Calculated properties

HSE06 hybrid DFT gives a nearest-neighbor C_B–V_N pair in c-BN (charge +1, spin 1/2, about C3v symmetry, nucleus: B with 4 N at 1.56 to 1.57 Å, 5.25 Å from the atom with the most spin, mean of 3 alike) (remark: in a test radical the isotropic part was over 25% off the all-electron value) a smallest-magnitude ¹¹B A-tensor principal component of 2.20 MHz, a boron-11 HFC principal value (second largest in magnitude) of 2.23 MHz, a principal ¹¹B hyperfine coupling constant with the largest absolute value of 3.81 MHz and a core-polarization contribution to the ¹¹B isotropic hyperfine coupling constant of -0.32 MHz.